DFT results

According to DFT-PBEsol, YZnIn [Imma] (+1.5% uniaxial strain along [010]) has a calculated E$_g$ of 0.00 eV. According to DFT-PBEsol, Pb$_2$HfTiO$_6$ [No. 123] has a lowest zone-centre optic mode frequency (negative when imaginary) of -195.4 cm-1. At the DFT-PBE level, W$_2$ReO$_9$ [No. 65] (+1.5% uniaxial deformation along [100], cell otherwise fixed) (remark: doubtful) shows a N(E) within ~0.4 eV of E$_F$ of 0.157 states/eV per atom. At the DFT-PBEsol level, KSc$_3$VP$_4$ [No. 215] ((001) in-plane biaxial strain of +2.4%, no out-of-plane cell relaxation) shows a N(E) within ~0.2 eV of E$_F$ of 1.135 states/eV per atom, a strain energy of 9.949 meV/atom and an average in-plane stress (tensile positive) of 2.357 GPa.